Calculated properties

Task: estimate the rVV10 result for CrAsS4 in C2/m (started as C2/m (form 1)).
Answer: maximum atom-resolved spin moment 2.620 μ_B

Q: What does r2SCAN give for IrMn8 in I4/mmm (on the lattice of IrNi8)?
A: The bulk modulus B0 is 299 GPa.